DFT results

1. Hg2SSe (space group Cm), +2.4% biaxial strain in the (010) plane, other dimensions held: PBEsol energy relative to the unstrained cell 11.04 meV/atom, mean in-plane stress, positive in tension 2.597 GPa
2. Pb3SSe2 (space group Immm), -1.2% biaxial strain in the (001) plane: PBE energy relative to the unstrained cell 2.482 meV/atom, mean in-plane stress, positive in tension -1.161 GPa